compound	space group	system	functional	remark	result
HfZrO4	P21	Pd on Zr's site, an ordered alloy	DFT-HSE06	-	zero-phonon line (ZPL) for electron capture at q = -1 3.00 eV; reorganization energy for electron capture by the q = -1 defect 1.19 eV; mean phonon energy ħω for electron capture at q = -1 59 meV; lower-bound estimate of the Huang–Rhys parameter S for electron trapping in charge state -1 19.9; classical energy barrier to non-radiative electron capture by the defect in charge state -1 0.70 eV; luminescence band maximum for radiative capture of an electron by the defect with charge -1 1.82 eV
ordered Ga₀.₅Al₀.₅Sb	P4̄m2, No. 115	Rh-for-Ga substitution (Rh_Ga), atomically ordered alloy	DFT-HSE06	a lower state may be missing	zero-phonon line (ZPL) for electron capture at q = +1 0.88 eV
B-niobium pentoxide	-	K-for-Nb substitution (K_Nb)	r2SCAN with HSE06 band edges	-	zero-phonon line (ZPL) for electron capture at q = -1 2.14 eV; reorganization energy for electron capture by the q = -1 defect 1.11 eV; mean phonon energy ħω for electron capture at q = -1 81 meV; lower-bound estimate of the Huang–Rhys parameter S for electron trapping in charge state -1 13.8; classical energy barrier to non-radiative electron capture by the defect in charge state -1 0.24 eV; PL FWHM (300 K, electron capture, initial charge -1) 0.74 eV
zinc blende ZnTe	-	Nb-for-Zn substitution (Nb_Zn)	r2SCAN+rVV10 with HSE06 band edges	-	ZPL energy for hole capture by the 0 charge state 1.46 eV; Franck–Condon relaxation energy on hole trapping by the 0 charge state 0.28 eV; ⟨ħω⟩ (h⁺ capture, initial q = 0) 15 meV; lower bound on the HR factor for hole capture at charge 0 19.1; classical activation barrier to radiationless hole capture at a centre of charge 0 1.21 eV; spectral width of the emission at T = 300 K (h⁺ capture, initial q = 0) 0.29 eV
Si2CN4	Aea2	interstitial Cu	DD-RSH-CAM	a lower state may be missing; a charge may not be stable; this method missed its lab check on levels	ZPL energy for hole capture by the 0 charge state 5.21 eV; Franck–Condon relaxation energy on hole trapping by the 0 charge state 2.47 eV; ⟨ħω⟩ (h⁺ capture, initial q = 0) 92 meV; classical activation barrier to radiationless hole capture at a centre of charge 0 0.76 eV; PL peak position for radiative hole capture by the 0 charge state 2.75 eV; spectral width of the emission at T = 300 K (h⁺ capture, initial q = 0) 1.15 eV
CuAu-ordered Ga₀.₅Al₀.₅As	P4̄m2, No. 115	B interstitial (Bᵢ), atomically ordered alloy	r2SCAN with HSE06 band edges	a lower state may be missing; a charge may not be stable	ZPL energy for hole capture by the 0 charge state 1.13 eV; Franck–Condon relaxation energy on hole trapping by the 0 charge state 0.68 eV
inverse spinel zinc orthostannate	P4₁22, No. 91	Ti-for-Zn substitution (Ti_Zn), site 4a, first coordination shell 6 × O, average site–O distance 2.13 Å	DFT-HSE06	this method missed its lab check on levels	ZPL energy for hole capture by the +1 charge state 2.78 eV; Franck–Condon relaxation energy on hole trapping by the +1 charge state 1.10 eV; ⟨ħω⟩ (h⁺ capture, initial q = +1) 69 meV; lower bound on the HR factor for hole capture at charge +1 16.0; classical activation barrier to radiationless hole capture at a centre of charge +1 0.64 eV; PL peak position for radiative hole capture by the +1 charge state 1.68 eV
α-quartz germanium dioxide	-	Ag interstitial (Agᵢ)	r2SCAN with HSE06 band edges	a lower state may be missing; an unsure finite-size correction	zero-phonon line (ZPL) for electron capture at q = +2 4.27 eV; reorganization energy for electron capture by the q = +2 defect 0.91 eV; mean phonon energy ħω for electron capture at q = +2 60 meV; classical energy barrier to non-radiative electron capture by the defect in charge state +2 3.09 eV; PL FWHM (300 K, electron capture, initial charge +2) 0.61 eV
zinc blende gallium antimonide	-	Ba-for-Ga substitution (Ba_Ga)	r2SCAN+rVV10 with HSE06 band edges	an unsure finite-size correction; not converged with the cell's size; a charge may not be stable; this method missed its lab check on levels	zero-phonon line (ZPL) for electron capture at q = 0 0.50 eV
cristobalite-like GeSe2	I-42d	Ni on Ge's site	r2SCAN+rVV10 with HSE06 band edges	this method missed its lab check on levels	ZPL energy for hole capture by the -2 charge state 1.54 eV; Franck–Condon relaxation energy on hole trapping by the -2 charge state 0.27 eV; ⟨ħω⟩ (h⁺ capture, initial q = -2) 21 meV; lower bound on the HR factor for hole capture at charge -2 12.6; classical activation barrier to radiationless hole capture at a centre of charge -2 1.51 eV; spectral width of the emission at T = 300 K (h⁺ capture, initial q = -2) 0.29 eV
2H-WS2	P63/mmc	K on W's site	DFT-HSE06	not converged with the cell's size; a lower state may be missing	zero-phonon line (ZPL) for electron capture at q = -1 0.80 eV
rhombohedral LaAlO3	R-3c	Gd on Al's site	DD-RSH-CAM	-	zero-phonon line (ZPL) for electron capture at q = +1 5.22 eV; reorganization energy for electron capture by the q = +1 defect 1.56 eV; mean phonon energy ħω for electron capture at q = +1 64 meV; lower-bound estimate of the Huang–Rhys parameter S for electron trapping in charge state +1 24.4; classical energy barrier to non-radiative electron capture by the defect in charge state +1 2.15 eV; luminescence band maximum for radiative capture of an electron by the defect with charge +1 3.66 eV